DFT results

Mn$_3$Br$_8$ (C2/m, No. 12) / r²SCAN+U+rVV10 / crystal density 4.44 g/cm³ / E$_{compound}$ − E$_{competing}$ phases 69 meV atom⁻¹ / electronic density of states at the Fermi level N(E$_F$) 0.39 per eV per atom
KCu$_2$TaSe$_4$ (Ama2, No. 40) / r2SCAN meta-GGA / crystal density 5.24 g/cm³ / E$_{compound}$ − E$_{competing}$ phases -1 meV atom⁻¹ / cohesive energy 4.20 eV atom⁻¹
SrPd$_2$Sn$_2$ (I4/mmm, No. 139) / r2SCAN meta-GGA / crystal density 7.48 g/cm³ / cohesive energy 4.02 eV atom⁻¹ / electronic density of states at the Fermi level N(E$_F$) 0.521 per eV per atom
TiAu2 (Immm) / r2SCAN meta-GGA / crystal density 14.51 g/cm³ / E$_{compound}$ − E$_{competing}$ phases -63 meV atom⁻¹ / cohesive energy 4.33 eV atom⁻¹ / electronic density of states at the Fermi level N(E$_F$) 0.35 per eV per atom
LaYRu$_3$Si$_3$ (P4/nmm, No. 129) / r2SCAN meta-GGA / crystal density 6.97 g/cm³ / E$_{compound}$ − E$_{competing}$ phases 6 meV atom⁻¹ / cohesive energy 6.04 eV atom⁻¹ / electronic density of states at the Fermi level N(E$_F$) 0.48 per eV per atom
TaI3Br (Cm) / r²SCAN+rVV10 / crystal density 6.13 g/cm³ / E$_{compound}$ − E$_{competing}$ phases 12 meV atom⁻¹ / cohesive energy 3.49 eV atom⁻¹
CaMn4O5 (I4/m) / r²SCAN+U / crystal density 4.91 g/cm³ / E$_{compound}$ − E$_{competing}$ phases 11 meV atom⁻¹
Zr2V4N3 (P-421m) / DFT (PBE) / crystal density 6.48 g/cm³ / E$_{compound}$ − E$_{competing}$ phases 33 meV atom⁻¹ / cohesive energy 6.62 eV atom⁻¹ / electronic density of states at the Fermi level N(E$_F$) 0.62 per eV per atom
niobium oxide diiodide (C2, No. 5) / rev-vdW-DF2 / crystal density 5.56 g/cm³ / E$_{compound}$ − E$_{competing}$ phases -35 meV atom⁻¹
LiCaC$_2$N (C2/m, No. 12) / r2SCAN meta-GGA / crystal density 2.06 g/cm³ / cohesive energy 5.17 eV atom⁻¹
Na$_7$Mn$_2$Cl$_9$F$_2$ (Immm, No. 71) / r²SCAN+U / crystal density 2.44 g/cm³ / E$_{compound}$ − E$_{competing}$ phases 40 meV atom⁻¹
lanthanum iodide (P6$_3$/m, No. 176) / r²SCAN+rVV10 / crystal density 5.45 g/cm³ / E$_{compound}$ − E$_{competing}$ phases 17 meV atom⁻¹ / cohesive energy 3.87 eV atom⁻¹ [experimental value: LaI3 (Cmcm): density 5.61 g/cm³, cohesive energy 3.67 eV per atom (heats of formation)]